compound	space group	functional	net moment [μB per atom]
CaCu$_{3}$Na$_{2}$O$_{6}$	P-1	DFT-r2SCAN	0.00
Be$_{6}$N$_{9}$Ti$_{5}$	R-3m	DFT-r2SCAN	0.00